When Ba3Bi2S8 (space group #164) is calculated with PET-OMat-S (machine-learned potential), the highest Γ-point phonon frequency of the simulation cell is 362.1 1/cm. When Hf4Ta3MoNb4 (space group I4mm) is calculated with PET-OMat-S (machine-learned potential), the highest Γ-point phonon frequency of the simulation cell is 190.3 1/cm and the mixing energy relative to HfTaNb and HfMoNb in the P4/nmm structure is 11.68 meV/atom. When Cu4F4OSSe2Sr4 (space group #107) is calculated with SevenNet-l3i5 (machine-learned potential), the highest Γ-point phonon frequency of the simulation cell is 357.1 1/cm. We ran SevenNet-l3i5+D3(BJ) (machine-learned potential) on AlLaNb2O8 (space group #3) and found that its highest Γ-point phonon frequency of the simulation cell is 786.1 1/cm. When HgN2V12Zn3 (space group #107) is calculated with SevenNet-0 (machine-learned potential), the highest Γ-point phonon frequency of the simulation cell is 559.0 1/cm and the mixing energy relative to V6Zn2N and V6Hg2N in the P4/mmm structure is -13.01 meV/atom. We ran DFT (PBEsol) on BrCl3Na4 (space group #221) and found that its highest Γ-point phonon frequency of the simulation cell is 196.5 1/cm and its mixing energy relative to NaCl and NaBr in the Fm-3m structure is 9.266 meV/atom. We ran SevenNet-l3i5+D3(BJ) (machine-learned potential) on BrClCsF (space group #186) and found that its highest Γ-point phonon frequency of the simulation cell is 343.0 1/cm. When Ag2Ga2InSn3 (space group #21) is calculated with SevenNet-l3i5 (machine-learned potential) (remark: doubtful: it relaxed to a cell whose proportions differ from the given one's by over 8%), the highest Γ-point phonon frequency of the simulation cell is 119.2 1/cm and the mixing energy relative to Ag2In3Sn3 and Ag2Ga3Sn3 in the C222 structure is -6.680 meV/atom. We ran PET-OMAD-S (machine-learned potential) on AgAlGa5Sr (space group #99) and found that its highest Γ-point phonon frequency of the simulation cell is 308.2 1/cm. We ran SevenNet-0+D3(BJ) (machine-learned potential) on Au3KLiNaP2 (space group #160) and found that its highest Γ-point phonon frequency of the simulation cell is 367.0 1/cm. We ran MACE-MPA-0 (machine-learned potential) on CaCdNb4O12 (space group C2/m) and found that its highest Γ-point phonon frequency of the simulation cell is 706.8 1/cm. We ran DFT (PBEsol) on Cs2KLi3O12Se3 (space group #44) and found that its highest Γ-point phonon frequency of the simulation cell is 932.2 1/cm. When CaCuMg3Se5 (space group #44) is calculated with PET-MAD-S 1.6 (machine-learned potential), the highest Γ-point phonon frequency of the simulation cell is 283.5 1/cm. We ran PET-OMAD-S (machine-learned potential) on AgB2S6Sr2 (space group #12) and found that its highest Γ-point phonon frequency of the simulation cell is 897.6 1/cm. When Ca2Nb3O9Sr (space group #164) is calculated with MACE-MPA-0 (machine-learned potential), the highest Γ-point phonon frequency of the simulation cell is 659.0 1/cm. We ran DFT (PBEsol) on SeSn4Te3 (space group #221) (remark: doubtful: differences from other cells or methods may come from unequal k-meshes, smearings or other settings) and found that its highest Γ-point phonon frequency of the simulation cell is 96.62 1/cm. We ran SevenNet-0 (machine-learned potential) on Rb2MoWCl12 (space group R-3m) (remark: doubtful: it relaxed to a cell whose proportions differ from the given one's by over 8%) and found that its highest Γ-point phonon frequency of the simulation cell is 344.4 1/cm and its mixing energy relative to RbWCl6 and RbMoCl6 in the R-3m structure is -3.568 meV/atom. When Co2NiRhW2 (space group #5) is calculated with SevenNet-l3i5 (machine-learned potential), the highest Γ-point phonon frequency of the simulation cell is 221.8 1/cm. We ran DFT (PBEsol) on ZnCd3Hg2O6 (space group Cm) and found that its highest Γ-point phonon frequency of the simulation cell is 647.8 1/cm. We ran PET-OMat-S (machine-learned potential) on B4Mo3TaW4 (space group #38) and found that its highest Γ-point phonon frequency of the simulation cell is 566.6 1/cm. When O12SiTi5 (space group #1) is calculated with MACE-MPA-0 (machine-learned potential), the highest Γ-point phonon frequency of the simulation cell is 982.0 1/cm and the mixing energy relative to SiO2 and TiO2 in the C2/c structure is 10.95 meV/atom. When Li3NaO4 (space group #8) is calculated with DFT (PBEsol), the highest Γ-point phonon frequency of the simulation cell is 910.8 1/cm. We ran SevenNet-0 (machine-learned potential) on rocksalt AsLa (space group #225) and found that its highest Γ-point phonon frequency of the simulation cell is 130.1 1/cm. When CrHf2N5TiW (space group #44) is calculated with SevenNet-0 (machine-learned potential), the highest Γ-point phonon frequency of the simulation cell is 511.0 1/cm.